DFT results

low-cristobalite SiO2(101) (single-silanol coverage: 4.9 nm⁻²), band of the bend of OH bonded to Hf (mixed with the Hf-O stretch of OH bonded to Hf; torsion of OH bonded to Si; the lower in wavenumber of 2 such; one mode per cell) at the reacting site before the step O-HfCl(OH)2* + H2O → O-Hf(OH)3* + HCl (earlier: HfCl4 binds at O-H and loses Cl as HCl, then H2O replaces the grafted group's Cl with OH, releasing HCl (twice)), computational cell 1.6 nm² in area / r2SCAN+rVV10 / assigned motion's contribution to the vibrational band 59 %
fluorinated monoclinic HfO2(-111), with 18.3 F per nm², band of the Hf-F stretch of F bonded to two Hf (mixed with the skeletal bend at Hf bonded to four F and three O; skeletal bend at Hf bonded to three F and four O; the lower in wavenumber of 2 such; 3 modes per cell), 1.3 nm² cell / r2SCAN+rVV10 (remark: less sure, as it couples to atoms that were held) / assigned motion's contribution to the vibrational band 32 %
β-Si3N4(0001) with 6.0 NH2/nm² and 6.0 NH/nm², band of the antisymmetric Si-N stretch of NH bonded to two Si (the lower in wavenumber of 2 such; one mode per cell) at the reacting site after the step N-H* + Si(nPr)Cl3 → N-Si(nPr)Cl2* + HCl, computational cell 1.5 nm² in area / r2SCAN+rVV10 (remark: the product may have lower forms; less sure, as it couples to atoms that were held) / assigned motion's contribution to the vibrational band 77 %
clean Si(001)-2×1, band of the bend of SiH bonded to B, C and two Si (the lower in wavenumber of 2 such; one mode per cell) at the reacting site after the step BH3(g) → BH2* + H* (at the two atoms of one dimer (bare Si and bare C)), 2.4 nm² cell / r2SCAN+rVV10 (remark: the product may have lower forms) / assigned motion's contribution to the vibrational band 63 %
bare (110)-oriented Mo, band of the bend of CH bonded to two C and Co (mixed with the C-C stretch of CH bonded to two C and Co; the 3rd highest in wavenumber of 6 such; 2 modes per cell) at the reacting site after the step CoCp(CO)2 → Co(C5H5)(CO)* + CO*, computational cell 1.1 nm² in area / r2SCAN+rVV10 (remark: the product may have lower forms) / assigned motion's contribution to the vibrational band 80 %
Ru(0001), with a quarter layer of O in hcp hollows (2×2), band of the skeletal bend at C bonded to three C, Pt and Ru (mixed with the C-C stretch of CH2 bonded to C and Ru; rock of CH2 bonded to C and Ru; the highest in wavenumber of 4 such; one mode per cell) at the reacting site after the step Pt(MeCp)Me3 → C9H15Pt* + H* (Pt(MeCp)Me3 dissociates at a C-H bond of the ring's methyl), 1.0 nm² cell / r2SCAN+rVV10 (remark: the product may have lower forms) / assigned motion's contribution to the vibrational band 20 %
a-InGaZnO4 (6.9 OH/nm²), band of the skeletal bend at OH bonded to Ga and In (mixed with the skeletal bend at C bonded to three C and N; In-O stretch of OH bonded to Ga and In; one mode per cell) at the reacting site before the step O-SiH2(NHtBu)* + H2O → O-SiH2(OH)* + tBuNH2 (earlier: SiH2(NHtBu)2 binds at O-H and loses NHtBu as tBuNH2), computational cell 1.2 nm² in area / r2SCAN+rVV10 (remark: one small patch, and a learned potential made the glass; less sure, as it couples to atoms that were held) / assigned motion's contribution to the vibrational band 23 %
bare Ta(110), band of the skeletal bend at CH bonded to two C and two Ta (mixed with the symmetric Ta-C stretch of CH bonded to two C and two Ta; the lower in wavenumber of 2 such; 2 modes per cell) at the reacting site after the step RuCp2 → Ru(C5H5)* + C5H5*, 1.2 nm² cell / r2SCAN+rVV10 (remark: the product may have lower forms) / assigned motion's contribution to the vibrational band 53 %